Computed values

With DFT-r2SCAN, we obtain for an In atom (bonded to 6 O; 3.78 Å from the defect) at an O vacancy (charge 0; the missing O was bonded to 1 In, 1 Ga and 2 Zn; nearest metals Zn at 1.5 Å, Ga at 2.0 Å, Zn at 2.3 Å, In at 2.9 Å and Ga at 3.3 Å) in amorphous InGaZnO4 (remark: such values missed their lab check, which had only other elements; a learned potential made the glass) a C_Q (e²qQ/h) of ¹¹⁵In of 155 MHz and a quadrupole asymmetry parameter η of 0.70.
Calculations on an In atom (with a share of the trapped electrons; neighbours O at 2.14, 2.24, 2.37, 2.41 and 2.47 Å; nearest metal In at 2.72 Å; 2.52 Å from the defect) at an O vacancy holding one H (charge -1; as H on metal; the missing O was bonded to 2 In and 2 Ga; nearest metals Ga at 1.9 Å, Ga at 2.4 Å, In at 2.5 Å, In at 2.6 Å and In at 2.7 Å) in indium gallium oxide (amorphous, 1 In per 2 Ga) with HSE06 on r2SCAN geometries (remark: such values missed their lab check, which had only other elements; a learned potential made the glass; metals trap two of the electrons, and in HSE06 such forms are almost never as stable as charge +1) yield a C_Q (e²qQ/h) of ¹¹⁵In of -326 MHz and a quadrupole asymmetry parameter η of 0.68.